crystal	symmetry	case	functional	remark	result
C$_6$H$_{10}$F$_6$N$_2$Si	P2/c	at 2 GPa	rVV10	doubtful	hole effective mass (harmonic mean over directions) 4.573 m₀
PbBeZn2Te4	P3m1	-	PET-OMat-S+D3(BJ) (machine-learned potential)	-	E$_f$ -0.2 eV atom⁻¹